DFT results

Sc2CBr2 (R-3m, #166), level: amset-hse06, length: 12, thickness: 3, oxide: 0.7, gates: 2, supply: 0.6, off: -8 by DEVSIM on a coarser mesh, from AMSET on HSE06's bands → NMOS drive current in the ring oscillator 491 μA/μm, on-state drain current per unit width of the p-MOSFET in the ring 455 μA/μm
Sc3BO6 (Cmc21, #36) by HSE06 hybrid DFT → calculated VBM–CBM gap 5.68 eV
HfZr4C4 (C2/m) by r2SCAN meta-GGA → mass density 7.55 g/cm3, decomposition energy ΔE_d (compound minus competing phases) 6 meV per atom, atomisation energy per atom 7.59 eV/atom, DOS at E_F 0.25 per eV per atom
Mg2InN (Cmcm) by HSE06 hybrid DFT → cell volume per atom 16.9 Å³ per atom
CuZn3GaS5 (P1, #1) by r2SCAN meta-GGA → net magnetic moment μ 0.00 μ_B/atom
BaMg4Si2 (Cmmm, #65) by r2SCAN meta-GGA → shear elastic modulus 40 GPa, E 94 GPa
Ra3Mo2O9 (R-3c, #167), temperature: 900, bands: hse06, carriers: electrons, doping: 19 by strained cells' stresses (r2SCAN) → P-wave modulus (AMSET input) 109 GPa
Sr2Sn (Pnma, #62) by r2SCAN+rVV10 → ¹¹⁹Sn quadrupole splitting 0.16 mm/s
V2B (I4/mcm, #140), (211) slab by r2SCAN meta-GGA → specific surface energy 3.46 J/m^2
Sc5Ge2Bi2 (Cmce, #64) by anisotropic Eliashberg theory in r2SCAN → anisotropic Migdal–Eliashberg critical temperature T_c calculated with r²SCAN 0.0 K
InAlSeS2 (Cmc21, #36) by HSE06 hybrid DFT → net magnetic moment μ 0.00 μ_B/atom
HfTa2 (P63/mmc, #194), (10-10) slab by r2SCAN meta-GGA → specific surface energy 2.13 J/m^2